Computed values

crystal  system  functional  Hirshfeld charge q(Ga) [e]  Hirshfeld atomic charge of each O [e]
gaseous GaO2⁻  singlet, anion of: gallium dioxide  ωB97X-D3(BJ)  0.37  -0.69